{"formula": "calcium lanthanum copper silicide Ca2LaCu4Si4", "sg": "C2/m, No. 12", "case": "point defect Ag_{Cu} (3-fold site), 1 out of 12", "xc": "WC", "density of electronic states g(E) within roughly 0.4 eV on either side of the Fermi level [states/eV per atom]": 0.453}
{"formula": "intermetallic Pt4In", "sg": "I4/m, No. 87", "case": "(100) surface, 9.4 Å thick", "xc": "DFT-PBEsol", "vacuum work function [eV]": 5.11}
{"formula": "Ta2NbSe6H3", "sg": "Cm, No. 8", "xc": "mBEEF", "harmonic average of the effective mass of holes over crystal directions [m_e]": 1.019}
{"formula": "MgCu2SnTe4", "sg": "P-42m", "case": "neutral Te-on-Sn antisite, 32-atom cell", "xc": "optB88-vdW", "density of electronic states g(E) within roughly 0.4 eV on either side of the Fermi level [states/eV per atom]": 0.234}
{"formula": "intermetallic Ba2Ag3In4Ga", "sg": "P-4m2, No. 115", "xc": "N12", "density of electronic states g(E) within roughly 0.4 eV on either side of the Fermi level [states/eV per atom]": 0.570}
{"formula": "intermetallic PtCu5", "sg": "Cm, No. 8", "xc": "DFT-HSE06", "density of electronic states g(E) within roughly 0.4 eV on either side of the Fermi level [states/eV per atom]": 0.266}
{"formula": "intermetallic Ta3VPt8Ni4", "sg": "I222, No. 23", "xc": "N12", "density of electronic states g(E) within roughly 0.4 eV on either side of the Fermi level [states/eV per atom]": 0.631, "spin polarization near the Fermi level [%]": 5.81, "maximum spin magnetic moment on a single atom [μ_B]": 0.391}
{"formula": "Ga2Te5", "sg": "I4/m", "case": "W substituting for Te (4-fold site), 1 in 20", "xc": "DFT-HSE06", "lattice constant a [Å]": 8.097, "unit-cell parameter c [Å]": 6.916, "⟨dNN⟩ (dopant site, 4-fold coordination) [Å]": 2.818, "volume change per atom [%]": -0.684}
{"formula": "Ti2FePtSb2", "sg": "I-42d", "xc": "MACE-MPA-0 (machine-learned potential)", "bulk modulus B0 [GPa]": 160}
{"formula": "YbNi4Au", "sg": "F-43m", "case": "neutral Yb vacancy, 24-atom cell", "xc": "DFT-HSE06", "remark": "doubtful", "cell spin magnetic moment [μ_B]": 12.15}
{"formula": "W5Mo3", "sg": "R32", "case": "(10-10) surface, 8.2 Å film", "xc": "r2SCAN+SOC", "density of electronic states g(E) within roughly 0.2 eV on either side of the Fermi level [states/eV per atom]": 0.858}
{"formula": "YLuO3", "sg": "Cm", "case": "N substituting for O (site 7 of 9), 1 in 18", "xc": "DFT-r2SCAN", "cell spin magnetic moment [μ_B]": 1, "maximum spin magnetic moment on a single atom [μ_B]": 0.670}
{"formula": "CaVGe3", "sg": "P63/mmc", "xc": "DFT-PBEsol", "lowest Γ-point phonon frequency excluding acoustic modes (imaginary reported as negative) [cm⁻¹]": 84.96}
{"formula": "ordered YTa0.5Nb0.5Si", "sg": "P-4m2, No. 115", "case": "neutral point defect Y_{i}, 24-atom host supercell, chemical potentials taken from the elemental phases", "xc": "DFT (LDA)", "remark": "doubtful: it includes the strain energy of another functional's geometry", "E_form [eV]": 2.71}
{"formula": "lead cadmium sulfide PbCdS2", "sg": "P1, No. 1", "case": "point defect Zn_{Cd} (site 3 of 3), 1 out of 6", "xc": "DFT (LDA)", "remark": "doubtful: it includes the strain energy of another functional's geometry", "ΔE_sub [eV]": 0.12}
{"formula": "Ge3AsP2", "sg": "C2/m, No. 12", "case": "sheet, N = 2 layers", "xc": "sX-LDA", "EA [eV]": 4.08}